First-principles data

dissociation of Ru(CH3CH(CH2)CH3)Cl(CO)3* into Ru(CH3C(CH2)CH3)Cl(CO)3* and H* on Al-terminated RuAl(100)
functional: optB88-vdW//rev-vdW-DF2
remark: the same calculation in rev-vdW-DF2 missed its lab check; the barrier may be too low, as DFT didn't follow the whole path; a much lower path may exist; no saddle was found on the path
energy of the proposed path's top above the adsorbed reactant: 1.26 eV